{"formula": "the gas-phase ligand exchange Ga(CH3)3 + Al(N(CH3)2)3 → Ga(N(CH3)2)(CH3)2 + Al(N(CH3)2)2(CH3)", "xc": "collision-limit rate theory on r2SCAN-D4//ωB97X-D3(BJ)", "remark": "not checked against measurements; no saddle was found, and the real rate may be far lower; the pair may be trapped as a complex", "log10 of an upper bound on the rate constant in cm³ molecule⁻¹ s⁻¹ (100 °C, high-pressure limit)": -10.4, "log10 of an upper bound on the rate constant in cm³ molecule⁻¹ s⁻¹ (200 °C, high-pressure limit)": -10.0, "log10 of an upper bound on the rate constant in cm³ molecule⁻¹ s⁻¹ (300 °C, high-pressure limit)": -9.9, "log10 of an upper bound on the rate constant in cm³ molecule⁻¹ s⁻¹ (400 °C, high-pressure limit)": -9.7}
{"formula": "NiSi", "sg": "Pnma", "case": "randomly distributed substitutional Ru on Ni sites, 6.2 defects per 100 lattice sites, i.e. 12% of the Ni sublattice, static lattice, directionally averaged", "xc": "PBEsol + Kubo-Greenwood", "remark": "a cell changed shape, which a film might not allow", "residual resistivity [μΩ cm]": 84.2, "residual resistivity per defect concentration [μΩ cm per % of sites]": 13}
{"formula": "perovskite BaTiO3 supercell of 8 formula units with 1 Ti replaced by Sc and another 1 by Nb", "case": "most stable configuration found, fully relaxed, monoclinic Cm, pseudocubic a ≤ b ≤ c", "xc": "r2SCAN+rVV10", "remark": "this method missed its lab check; the cell is polar, so this may be a frozen ferroelectric's response", "soft-mode frequency along a [cm-1]": 116, "soft-mode frequency along b [cm-1]": 116, "soft-mode frequency along c [cm-1]": 161, "soft-mode share of the ionic permittivity along a": 0.12, "soft-mode share of the ionic permittivity along b": 0.12, "soft-mode share of the ionic permittivity along c": 0.12}
{"formula": "Ta occupying an Al site at the coincidence-site-lattice Σ5 (310)[001] symmetric tilt boundary in θ-CuAl2", "case": "A = 0.91 nm² per solute", "xc": "RPBE", "remark": "not checked against measurements", "segregation energy from a substitutional site in bulk CuAl2 (negative if bound) (most stable site) [eV]": -0.30}
{"formula": "GaInO4Zn", "sg": "R3m", "case": "B_{i} center, ordered structure, +3 charge state", "xc": "PBEsol", "distance from B to In (the nearest In) [Å]": 2.50, "stretching force constant between B and In (the nearest In) [eV/Å²]": 5.6}
{"formula": "pristine β-Si3N4(10-10)", "case": "surface N atom (bonded to H and 2 Si; donating an H bond to N; level with the adsorbate-free surface's top heavy atom) beside reacted aniline (split into C6H6N (on Si) and H (on N)), adsorbate coverage of 0.76 per nm²", "xc": "r2SCAN+rVV10", "remark": "other products may be lower", "bond length N-H [Å]": 1.03, "shortest bond length N-Si [Å]": 1.69, "longest bond length N-Si [Å]": 1.71, "hydrogen-bond length from H to its acceptor (donated to N) [Å]": 1.92}
{"formula": "rutile SnO2", "sg": "P42/mnm", "case": "Ir on Sn's site, charge +2, spin 1/2, about D2h symmetry, nucleus: Sn with 6 O at 2.05 to 2.08 Å, 5.87 Å from the atom with the most spin, mean of 4 alike", "xc": "r2SCAN on HSE06 geometries", "net spin on the atom (in its Voronoi cell) [electrons]": 0.000}
{"formula": "near-interfacial In DB backed by one O and two P in the Al2O3/InP(001) heterostructure (In-terminated substrate)", "case": "0.5 Å into the InP from interface 1, the upper cation-terminated (001) face of InP against Al2O3, total charge -1, reaction: In-H + H in a bond of the channel → bare In + H2", "xc": "HISS", "remark": "one path at one site in one model; the bonds that change differ from those named; not checked against measurements", "forward barrier [eV]": 1.18, "reverse barrier [eV]": 1.62, "reaction energy (final less initial state) [eV]": -0.43}
{"formula": "clean MgO(100) surface", "case": "one impact of a neutral 35 eV Ar atom, incidence 0° from the normal, target 0.1 Å from the outermost atom, O, straight path 0.09 Å from O at the top and 0.10 Å from Mg located 2.1 Å below the top, T_slab = 0 K", "xc": "r2SCAN molecular dynamics", "remark": "not checked against measurements; one trajectory, not a mean", "number of the slab's bonds left broken": 0.00}
{"formula": "In-Ga-Zn oxide (amorphous, 3:2:1 metal atomic ratio)", "case": "O atom (bonded to 2 In and 1 Ga; 2.70 Å from the defect) at interstitial H (charge -1; as a hydroxyl; nearest metals In at 2.5 Å, In at 2.6 Å, Ga at 2.6 Å, In at 2.6 Å and In at 2.8 Å)", "xc": "r2SCAN", "remark": "not checked against measurements; a learned potential made the glass; it may ionize in a larger cell; metals trap two of the electrons, and in HSE06 such forms are almost never as stable as charge +1; without the cell's charged background, about 0.2 eV higher per unit of positive charge; with the core hole its sign may differ", "initial-state O 1s binding-energy shift (relative to its element's mean in the defect-free film) [eV]": -0.34, "initial-state O 1s binding-energy shift (relative to the same atom without the defect) [eV]": -0.17}
{"formula": "amorphous Si2N2O with 1.7 × 10¹⁴ NH2/cm², 3.4 × 10¹⁴ OH/cm² and 3.4 × 10¹⁴ NH/cm²", "case": "etch step (*O)SiF3 + HF(g) + HF(g) → *OH + HF(g) + SiF4(g) (HF breaking the last Si-O back bond, with a second HF as the proton's relay; once the site has reacted with 2 HF; the site also has a dative bond to *NH2), at the Si that loses its 1.77 Å bond, starting from F at 1.64, 1.64, 1.67 Å, N at 1.75 Å and O at 1.77 Å, 1.18 nm² surface cell", "xc": "r2SCAN+rVV10", "remark": "not checked against measurements; its edge-sharing tetrahedra may be unusually reactive; one patch of a glass that a learned potential made; one site of one small amorphous model; the reference surface relaxed to a lower form; the surface is metastable, as it has a lower form", "reaction energy (from the separated reactants to the separated products) [eV]": -0.30}
{"formula": "antimony-doped 2H-MoSe2 (P63/mmc) at a doping level of 3.2×10²⁰ atoms/cm³ (1% Se-site substitution)", "case": "periodically doped bulk layered solid, neutral dopants, cell held at the pristine r2SCAN+rVV10 size and shape, no spin-orbit interaction", "xc": "TASK on r2SCAN+rVV10 geometries", "remark": "not checked against measurements", "shift of the valence band edge on doping (aligned at the host's cores) [eV]": 0.040, "spectral weight kept by the valence band edge [%]": 97, "share of the valence band edge on Sb [%]": 1.8, "shift of the conduction band edge on doping (aligned at the host's cores) [eV]": 0.007, "spectral weight kept by the conduction band edge [%]": 99, "share of the conduction band edge on Sb [%]": 0.2}
{"formula": "aqueous conversion of [Sn(NH2OH)2(H2O)2]²⁺ (distorted seesaw, singlet, ligand bound by 2 O on N, protonated at amine N ×2) to [Sn(NH2OH)2(H2O)3]²⁺ (square pyramidal, singlet, ligand bound by 2 O on N, protonated at amine N ×2)", "case": "balanced by liquid water; ligand, in any protonation state: hydroxylamine", "xc": "LC-ωPBE-D3(BJ)/SMD//B3LYP-D4 with no outer waters", "remark": "not checked against measurements", "standard Gibbs energy change at 25 °C [kJ/mol]": 7.3}
{"formula": "regular Si–O bond near the interface in a HfO2/SiO2/Si(110) stack", "case": "1.0 Å into the amorphous SiO2 from interface 1, the upper (110) face of Si against SiO2, total charge 0, reaction: among the atoms of Si-O + H2O, a step that breaks O-H and forms O-H, O-Hf and Si-O", "xc": "RPBE", "remark": "one path at one site in one model; a more direct path may be much lower; may include a change elsewhere in the stack; not checked against measurements", "energy of the transition state relative to the neutral site alone and H2O in the gas [eV]": 1.65}
{"formula": "a single V adatom on Si(100)-(2×1), with one Cl on each dimer atom", "xc": "HSE06+D3(BJ)//r2SCAN+rVV10", "remark": "the same calculation in r2SCAN+rVV10 missed its lab check on metal adatoms; the adatom is metastable, as it's lower once it enters or rearranges the surface; may depend on the cell and k-mesh", "adsorption energy from the free atom (negative if bound) [eV]": -3.224}
{"formula": "4H-SiC", "sg": "P63mc", "case": "S on C's site next to S on C's site, 4H polytype, charge +1, spin 1/2, on the hexagonal site of C and the quasi-cubic site of C, about Cs symmetry, nucleus: C with 4 Si at 1.84 to 1.89 Å, 1.84 Å from the atom with the most spin", "xc": "HSE06", "isotropic ¹³C hyperfine coupling a [MHz]": 40.2, "axial ¹³C hyperfine coupling b (A∥ = a + 2b) [MHz]": 1.32, "net spin on the atom (in its Voronoi cell) [electrons]": 0.032, "net s spin on the atom (in its PAW sphere) [electrons]": 0.005, "net p spin on the atom (in its PAW sphere) [electrons]": 0.003}
{"formula": "Ir(111) with no preadsorbed species", "case": "band of the symmetric C-H stretch of CH3 bonded to C (the higher in wavenumber of 2 such; one mode per cell) at the reacting site before the step ZnEt* → Zn* + Et* (earlier: ZnEt2 dissociates at its bond to Et), cell covering 1.0 square nanometres", "xc": "rev-vdW-DF2", "remark": "such values missed their lab check in r2SCAN+rVV10", "harmonic wavenumber [cm-1]": 2906}
{"formula": "dissociation of adsorbed cyclo[CH(SiI)CHCHCHCH] into adsorbed Cp and SiI on the Si-terminated C49-TiSi2(021) surface (lattice parameters a < c < b)", "xc": "rev-vdW-DF2", "Si-C distance in the transition state (breaking bond) [Å]": 2.43, "magnitude of the transition state's imaginary frequency (rigid slab) [cm-1]": 111, "net Bader charge on the adsorbate in the transition state [e]": -0.63, "zero-point correction to the forward barrier [eV]": -0.05}
{"formula": "pristine GaN(10-10) after adsorption of 2.0 HBr/nm²", "case": "simulation cell with a 0.99 nm² cross-section parallel to the surface", "xc": "HSE06//r2SCAN+rVV10", "highest occupied level of the slab's upper half (relative to vacuum) [eV]": -7.17, "lowest unoccupied level of the slab's upper half (relative to vacuum) [eV]": -4.18}
{"formula": "amorphous SiO2 with an amorphous HfO2 overlayer", "case": "Si atom (bonded to 4 O at 1.58 to 1.77 Å; 2.4 Å from the defect's centre; 5.3 Å into the amorphous SiO2 from the other interface) at interstitial H (charge +1; 5.7 Å into the amorphous SiO2 from the interface) in a stack", "xc": "HSE06 ΔSCF", "remark": "atoms' shifts narrowly missed their lab check; one small model of the interface; the frozen core made Si's shifts 12% too large in test molecules", "core-level Si 2p binding-energy shift (relative to the same atom without the defect) [eV]": 1.68}
{"formula": "Sb2Te3", "case": "primary knock-on antimony atom, tetradymite, 6 Te neighbours, 140 atoms, 0 K, r2SCAN+rVV10 lattice, kick ~3° from a bond line, directed toward the bonded atom, 3° off the nearest bond, θ = 54° from c, impact parameter 0.1 Å at the Te atom 3.0 Å downstream, one simulation after a 14.3 eV kick", "xc": "r2SCAN molecular dynamics", "kinetic energy of the struck atom (at 78.21 fs) [eV]": 0.29, "kinetic energy of the struck atom (at 115.29 fs) [eV]": 0.47, "kinetic energy of the struck atom (at 172.8 fs) [eV]": 0.35, "kinetic energy of the struck atom (at 255.3 fs) [eV]": 0.17, "kinetic energy of the struck atom (at 382.8 fs) [eV]": 0.20, "kinetic energy of the struck atom (at 577.8 fs) [eV]": 0.05}
{"formula": "bare (111)-oriented platinum surface", "case": "ordered monolayer of the carboxylic acid C7H6O2 (R-COOH → RCOO* + ½ H2, R = phenyl), surface density 4.28 molecules per nm², 2 in each cell", "xc": "optB88-vdW on rev-vdW-DF2 geometries", "remark": "this kind of calculation missed its lab check; such changes were mostly too negative; noisy by about 0.05 eV", "change in work function on coating [eV]": -2.19}
{"formula": "orthorhombic F3Y", "sg": "Pnma", "case": "C_{Y} center", "xc": "r2SCAN with HSE06 band edges", "remark": "the host's gap may be too narrow; this method missed its lab check", "transition level above valence band (+1/-1) [eV]": 4.85, "transition level below conduction band (+1/-1) [eV]": 5.40, "transition level above valence band (-1/-2) [eV]": 6.03, "transition level below conduction band (-1/-2) [eV]": 4.23}
{"formula": "O-vacancy defect in an a-Ga-Zn-O film composition of Ga:Zn = 5:1 (atomic)", "case": "structure 5, 174 atoms per cell", "xc": "HISS + transition-state theory with r2SCAN prefactors", "remark": "a learned potential made the glass; not checked against measurements; corrected for the glass's own relaxation", "log10 of the defect's diffusivity in cm²/s (charge +2, at 100 °C)": -21.4, "log10 of the defect's diffusivity in cm²/s (charge +2, at 200 °C)": -17.3, "log10 of the defect's diffusivity in cm²/s (charge +2, at 300 °C)": -14.7, "log10 of the defect's diffusivity in cm²/s (charge +2, at 400 °C)": -12.8}
{"formula": "m-HfO2", "case": "Mg_{Hf}-Nb_{Hf}, charge 0, spin 1/2, about C1 symmetry, nucleus: Nb with 7 O at 1.84 to 2.31 Å, part of the defect, 4.24 Å from the atom with the most spin", "xc": "DD-PBE0 on HSE06 geometries", "remark": "not checked against measurements; this charge is never the stable one", "quadrupole coupling eQVzz/h of ⁹³Nb [MHz]": -51.9}
{"formula": "bare anatase TiO2(101)", "case": "reaction Ti* + 2 BBr3(g) → [2 B in Ti's place, with 2 Br adsorbed]* + TiBr4(g) at a top Ti atom (originally bonded to 5 O), 1.55 nm² cell", "xc": "ωB97M-V//r2SCAN+rVV10", "remark": "not checked against measurements", "reaction energy of the conversion [eV]": -3.03}
{"formula": "ligand redistribution GeH3CH3(g) + Al(CH3)3(g) → GeH2(CH3)2(g) + AlH(CH3)2(g)", "xc": "PBE0-D3(BJ)//ωB97X-D3(BJ)", "remark": "not checked against measurements", "activation enthalpy at 298 K (from separated reactants, singlet path) [kJ/mol]": 89.7}
{"formula": "perovskite SrHfO3 with 4 Hf replaced by Sn in a supercell of 8 formula units", "case": "one special quasirandom structure, stress-free geometry, space group P-1, pseudocubic a ≤ b ≤ c, mechanically clamped single domain at 0 K", "xc": "r2SCAN+rVV10 with PBEsol's Born charges and ε∞", "remark": "not checked against measurements", "permittivity between fields of ±1 MV/cm (along a)": 20.5, "polarization induced by 1 MV/cm (along a) [μC/cm²]": 1.73, "energy density stored at 1 MV/cm (along a) [J/cm³]": 0.86}
{"formula": "N6Ta5", "sg": "P63/mcm", "case": "C_{i} center, kick-out geometry (lowest energy), C in the N site with the ejected N nearby, 1 N neighbours of C, host N moved off lattice positions", "xc": "r2SCAN", "remark": "the real crystal is probably full of vacancies, unlike this ideal one", "Bader charge of C [e]": -0.88, "Bader volume of C [Å³]": 8.2}
{"formula": "V_O near the interface of orthorhombic Hf0.5Zr0.5O2 with its (100) face on amorphous Al2O3", "case": "5.9 Å into the orthorhombic Hf0.5Zr0.5O2 from interface 1, total charge 0, reaction: among the atoms of the O vacancy + H2, a step that breaks Zr-H and Hf-H and forms Hf-H", "xc": "HISS", "remark": "one path at one site in one model; a more direct path may be much lower; a doubtful saddle; no saddle lies above both ends; not checked against measurements", "reverse barrier [eV]": 0.89}
{"formula": "otherwise clean Ge(001)-(2×1) surface", "case": "reaction GeH2* → GeH* + H* (decomposition of an adsorbed fragment; the group's H moves to a surface Ge atom that is bonded to its site) bridging neighbouring atoms of two dimers in one row (Ge and Ge), cell cross-section 2.56 nm² parallel to the surface", "xc": "RPBE//r2SCAN+rVV10", "remark": "r2SCAN+rVV10 missed its lab check on barriers; other bonds change too; the surface rearranged as it relaxed", "activation barrier [eV]": 0.41, "reverse barrier [eV]": 0.74}
{"formula": "Li and Si co-doped wurtzite GaN (8.33% and 16.7% of cation sites, respectively)", "case": "stress-free, one Ga36Si8Li4N48 SQS, homogeneous ferroelectric reversal along the path through the layered-hexagonal nonpolar reference", "xc": "r2SCAN", "remark": "the same calculation in r2SCAN+rVV10 missed its lab check; real films switch at far lower fields", "intrinsic coercive field from the path's steepest slope (forward) [MV/cm]": 48.2, "intrinsic coercive field from the path's steepest slope (backward) [MV/cm]": 46.8}